We ran DFT-PBEsol on the (11-20) facet of SnCd2Se2Te (P-3m1, No. 164) (8.3 Å slab) and found that its mean nearest-neighbour distance is 2.705 Å, its slab thickness between the outermost nuclei is 7.117 Å and its smallest interatomic separation is 2.658 Å.

We ran DFT-PBEsol on a neutral In vacancy (site 1 of 2) in bixbyite In2O3 (Ia-3) (40-atom cell) and found that its mean outward relaxation of the nearest neighbours around the defect is 0.199 Å and its greatest distance moved by any host atom is 0.211 Å.

When the (110) facet of chalcopyrite MgSiN2 (9.8 Å slab) is calculated with PET-OMAD-S (machine-learned potential), the γ_surf is 2.18 J/m2.

We ran DFT (LDA) on InGa4P5 (Cm) (remark: doubtful: it includes the strain energy of another functional's geometry) and found that its formation enthalpy is -0.35 eV/atom.

We ran DFT-PBE on the (0001) facet of 4H-Ge (H-terminated 20.0 Å slab) and found that its work function φ is 4.28 eV.

We ran revPBE on theta-TaN (P-6m2, No. 187) (remark: doubtful: it includes the strain energy of another functional's geometry) and found that its formation enthalpy is -0.98 eV/atom. In experiments on TaN (phase not stated), the formation enthalpy is -58.2 kcal/mol (298 K).

When Co3Al2Fe (P-3m1, No. 164) is calculated with EAM (force field), the bulk elastic modulus is 162 GPa.

We ran DFT-PBEsol on the (11-20) surface of ZrWTi2C4 (R-3m) (4.7 Å film) and found that its theoretical E_gap is 0.00 eV.